Ba4Au4BiSb3 (space group P-43m)
functional: SevenNet-0 (machine-learned potential)
volume: 33.8 Å³ per atom

La2SnSi3Sb2 (space group Fmmm)
functional: GGA-PBEsol
heat of formation: -0.38 eV per atom

LiLaSTe (space group P3m1)
functional: WC
heat of formation: -1.64 eV per atom

ordered AlP0.75As0.25 (space group R-3m)
functional: LDA
density of electronic states g(E) within roughly 0.2 eV on either side of the Fermi level: 0.321 states/eV per atom